Simulation summary

orthorhombic Ti4VZn5 (No. 47) by r2SCAN -> energy above hull 25 meV/atom, states at Fermi level 0.50 per eV per atom, unenhanced Sommerfeld coefficient 11.9 mJ/(mol K²)
tetragonal Cr3NiRh4 (No. 139) by r2SCAN -> energy above hull 28 meV/atom
tetragonal CaIn6Sn (No. 123) by r2SCAN -> energy above hull 76 meV/atom
monoclinic Ag2GaIn8 (No. 12) by r2SCAN -> energy above hull 61 meV/atom
orthorhombic InSY3 (No. 62) by r²SCAN+rVV10 -> energy above hull 10 meV/atom, states at Fermi level 0.48 per eV per atom, unenhanced Sommerfeld coefficient 5.65 mJ/(mol K²)
monoclinic LaNp2S6Tl3 (No. 12) by r²SCAN+rVV10 -> energy above hull 13 meV/atom
tetragonal Cl2CuFRb (No. 140) by r2SCAN -> energy above hull 31 meV/atom
orthorhombic CaNi2O10P2 (No. 70) by r²SCAN+U -> energy above hull 42 meV/atom, states at Fermi level 0.25 per eV per atom, unenhanced Sommerfeld coefficient 8.8 mJ/(mol K²), density 3.85 g/cm³
tetragonal Cs9InO4 (No. 140) by r²SCAN+rVV10 -> energy above hull 0.0 meV/atom, cohesive energy 2.60 eV/atom, states at Fermi level 0.07 per eV per atom, unenhanced Sommerfeld coefficient 2.2 mJ/(mol K²)
tetragonal CrMn4V3 (No. 123) by r2SCAN -> energy above hull 2 meV/atom
K2Hg2NiBr8 (C2/m) by r²SCAN+U+rVV10 -> energy above hull 41 meV/atom, density 5.09 g/cm³, formation energy with spin-orbit coupling -0.982 eV/atom
Nb3Mn8Ru (P3m1) by r2SCAN -> energy above hull 49 meV/atom
In7Al (Fm-3m) by r2SCAN -> energy above hull 89 meV/atom
monoclinic F7OV2 (No. 7) by r²SCAN+U+rVV10 -> energy above hull 26 meV/atom
monoclinic F3N2OSr6 (No. 12) by r2SCAN -> energy above hull 75 meV/atom, cohesive energy 4.50 eV/atom
cubic DyN4Sm3 (No. 221) by r2SCAN -> energy above hull 14 meV/atom
triclinic Cl3STc (No. 2) by r²SCAN+rVV10 -> energy above hull 64 meV/atom, cohesive energy 3.56 eV/atom, density 3.16 g/cm³
Sc3MnCo2 (P4/mmm) by r2SCAN -> energy above hull 11 meV/atom, cohesive energy 4.35 eV/atom, states at Fermi level 0.42 per eV per atom, unenhanced Sommerfeld coefficient 5.94 mJ/(mol K²), density 5.00 g/cm³
rhombohedral GeSb6Te10 (No. 166) by r²SCAN+rVV10 -> energy above hull 4 meV/atom
TaNbMn2 (P4/mmm) by r2SCAN -> energy above hull 33 meV/atom
tetragonal AlIn2 (No. 140) by r2SCAN -> energy above hull 96 meV/atom
Gd2CoGe2 (C2/m) by r2SCAN -> energy above hull 0.0 meV/atom, states at Fermi level 0.54 per eV per atom, unenhanced Sommerfeld coefficient 6.30 mJ/(mol K²), density 8.46 g/cm³